According to r2SCAN, the (100) surface of PdSiS3 (space group C2/m) has a surface energy γ of 0.04 J/m².